Calculated properties

CaRhSi₂ (Cmcm, #63) by r2SCAN => Bader partial charge averaged over Ca sites 1.40 e, Bader partial charge averaged over Rh sites -1.53 e, Bader partial charge averaged over Si sites 0.07 e
TiVAl (P63/mmc) by r2SCAN + SOC => V orbital moment for magnetization along the c axis -0.019 μB, V orbital moment for magnetization along the a axis -0.022 μB
ordered Mg₀.₅Zn₀.₅MnO₃ (R3, #146) by r2SCAN+U => modulus of rigidity (G) 85.5 GPa, elastic modulus 222 GPa, Poisson's coefficient ν 0.30, crystallographic density D_x 5.05 g/cm³, bulk modulus under hydrostatic loading 183 GPa, Ranganathan–Ostoja-Starzewski anisotropy index 0.43
SrGe₂P₂ (P4₂mc, #105) by r2SCAN => average Bader volume of Sr 20.3 Å³, average Bader volume of Ge 19.5 Å³, average Bader volume of P 29.3 Å³